## gaseous VBr4⁺, singlet, cation of: vanadium tetrabromide
ωB97X-D3(BJ) results
V-Br distance (center to ligand): 2.187 Å
smallest Br-V-Br angle: 109 degrees
largest Br-V-Br angle: 110 degrees

## gaseous VBr, name: vanadium monobromide
ωB97X-D3(BJ) results
V-Br distance: 2.380 Å